{"compound": "HgCdTe2", "space_group": "P3m1", "system": "In on Cd's site", "method": "HSE06 hybrid DFT", "donor level (+1/0) above E_v [eV]": 0.61, "donor level (+1/0) below E_c [eV]": 0.00}
{"compound": "ordered Sr₀.₈Ca₀.₂O", "space_group": "I4/m", "system": "Hᵢ", "method": "HSE06 hybrid DFT", "transition level (+1/−1) above E_v [eV]": 3.45, "transition level (+1/−1) below E_c [eV]": 1.44}
{"compound": "W₃Te₂Se₄", "space_group": "P-6m2", "system": "Hᵢ", "method": "DD-RSH-CAM", "donor level (+1/0) above E_v [eV]": 1.08, "donor level (+1/0) below E_c [eV]": 0.05}
{"compound": "BaSi₇N₁₀", "space_group": "Pc", "system": "Pr_Ba", "method": "r²SCAN with HSE06 band edges", "remark": "4f levels left out", "donor level (+1/0) above E_v [eV]": 3.92, "donor level (+1/0) below E_c [eV]": 1.36, "acceptor level (0/−1) above E_v [eV]": 4.54, "acceptor level (0/−1) below E_c [eV]": 0.73, "double acceptor level (−1/−2) above E_v [eV]": 4.65, "double acceptor level (−1/−2) below E_c [eV]": 0.63}
{"compound": "barium magnesium gallium phosphide (Ba₂MgGa₂P₄)", "space_group": "C2/m", "system": "Gd_Ba", "method": "r²SCAN with HSE06 band edges", "remark": "4f levels left out", "donor level (+1/0) above E_v [eV]": 0.90, "donor level (+1/0) below E_c [eV]": 0.01}
{"compound": "InSbS₃", "space_group": "Pnma", "system": "Sn_In", "method": "r²SCAN+rVV10 with HSE06 band edges", "remark": "further charges may be stable", "transition level (+1/−1) above E_v [eV]": 1.83, "transition level (+1/−1) below E_c [eV]": 0.30}
{"compound": "scandium indium sulfide (ScInS₂)", "space_group": "R-3m", "system": "V_S", "method": "DD-RSH-CAM", "transition level (+2/0) above E_v [eV]": 0.62, "transition level (+2/0) below E_c [eV]": 0.26}
{"compound": "ordered W₀.₈₇₅Mo₀.₁₂₅Se₂", "space_group": "P-6m2", "system": "N_Se, Wyck. 6n, x/a = 0.83, y/b = 0.17, z/c = 0.13", "method": "r²SCAN+rVV10 with HSE06 band edges", "acceptor level (0/−1) above E_v [eV]": 0.33, "acceptor level (0/−1) below E_c [eV]": 1.16}
{"compound": "ordered In₀.₂₅Al₀.₇₅N", "space_group": "Cm", "system": "Si_Al, on the 2a site, fractional coordinates 0.5, 0, 0.5", "method": "HSE06 hybrid DFT", "donor level (+1/0) above E_v [eV]": 3.46, "donor level (+1/0) below E_c [eV]": 0.04}
{"compound": "Ag₂CdSiTeSe₃", "space_group": "Cm", "system": "In_Cd", "method": "HSE06 hybrid DFT", "donor level (+1/0) above E_v [eV]": 1.19, "donor level (+1/0) below E_c [eV]": 0.02}
{"compound": "m-HfO₂", "system": "W_Hf–Sn_Hf", "method": "PBE0", "double donor level (+2/+1) above E_v [eV]": 3.31, "donor level (+1/0) above E_v [eV]": 3.91, "transition level (0/−2) above E_v [eV]": 4.88, "triple acceptor level (−2/−3) above E_v [eV]": 5.84}
{"compound": "quartz (SiO₂)", "space_group": "P3₂21", "system": "Zr_Si–N_O", "method": "PBE0", "double donor level (+2/+1) above E_v [eV]": 1.94, "donor level (+1/0) above E_v [eV]": 2.16, "acceptor level (0/−1) above E_v [eV]": 3.97}
{"compound": "C", "space_group": "Fd-3m", "system": "Mg on C's site next to O on C's site", "method": "HSE06 hybrid DFT", "double acceptor level (−1/−2) above E_v [eV]": 3.94, "double acceptor level (−1/−2) below E_c [eV]": 1.36}
{"compound": "Ge-I", "system": "In_Ge–In_Ge", "method": "HSE06 hybrid DFT", "acceptor level (0/−1) above E_v [eV]": 0.27, "acceptor level (0/−1) below E_c [eV]": 0.48, "double acceptor level (−1/−2) above E_v [eV]": 0.56, "double acceptor level (−1/−2) below E_c [eV]": 0.18}
{"compound": "SrSnTeO₆", "space_group": "P312", "system": "V_Te", "method": "DD-RSH-CAM", "transition level (+4/+3) above E_v [eV]": 1.12, "transition level (+4/+3) below E_c [eV]": 5.52, "triple donor level (+3/+2) above E_v [eV]": 1.75, "triple donor level (+3/+2) below E_c [eV]": 4.88, "double donor level (+2/+1) above E_v [eV]": 3.88, "double donor level (+2/+1) below E_c [eV]": 2.76}
{"compound": "strontium indium sulfide (SrIn₂S₄)", "space_group": "Fddd", "system": "S_In, Wyck. 32h, x/a = 0.09, y/b = 0, z/c = 0.95", "method": "HSE06 hybrid DFT", "acceptor level (0/−1) above E_v [eV]": 1.26, "acceptor level (0/−1) below E_c [eV]": 1.96}